Computed values

Within r²SCAN+rVV10, Rb₃Y₃TiS₈ [R3̄m] is found to have an electric field gradient Vzz at Rb of -7.62 ×10²¹ V/m², a Rb-site field-gradient asymmetry parameter of 0.24, a size of the Rb NMR quadrupolar coupling CQ of 24.6 MHz, a Rb NQR frequency ν_NQR (highest line) of 12.4 MHz, an electric field gradient Vzz at Y of 3.59 ×10²¹ V/m² and an Y-site field-gradient asymmetry parameter of 0.19. Within r²SCAN, AgGaGeO4 [I-4] is found to have an electric field gradient Vzz at Ge of 0.35 ×10²¹ V/m², a Ge-site field-gradient asymmetry parameter of 0.00, a size of the Ge NMR quadrupolar coupling CQ of 1.67 MHz, a Ge NQR frequency ν_NQR (highest line) of 0.278 MHz, an electric field gradient Vzz at O of 9.14 ×10²¹ V/m² and an O-site field-gradient asymmetry parameter of 0.78.